Crystal	Case	Method	Remark	Result
amorphous SiO2 with 4.1 OH per nm²	reaction O-H* + Ru(EtCp)2 → O-Ru(EtCp)* + EtCpH (Ru(EtCp)2 = bis(ethylcyclopentadienyl)ruthenium) at a full inhibitor layer of tris(dimethylamino)(methyl)silane (bound by SiMe(NMe2)3 + H* → SiC5H15N2* + C2H7N; 1.4 per nm²), less one molecule per cell,, 1.45 nm² cell	rev-vdW-DF2//r2SCAN+rVV10	not checked against measurements; one patch of a glass that a learned potential made; the slab has a lower form	transition-state energy relative to the separated reactants 1.04 eV; barrier height measured from the adsorbed state 2.11 eV; E(adsorbed products) − E(separated reactants) -0.19 eV; ΔE_r for non-interacting reactants going to non-interacting products 1.72 eV
surface decomposition of CH3F* to CH3* + F* on the Al termination of Al3Ta(110)	-	r2SCAN+rVV10//rev-vdW-DF2	not checked against measurements	energy change of the surface reaction, each species adsorbed on its own -2.22 eV
CCHCHCHCCHC adsorbed on Ni(111)	-	RPBE//rev-vdW-DF2	the same calculation in rev-vdW-DF2 missed its lab check	formation energy with CH4(g) and H2(g) as reference states 10.54 eV
diffusion of the Al self-interstitial along the metastable form of the Σ5 (310)[001] symmetric tilt grain boundary in θ-CuAl2	-	RPBE	not checked against measurements; metastable, as the host can rebuild around the defect; the defect's lowest form includes an antisite, and might come apart	energy barrier to migration along [001] 0.50 eV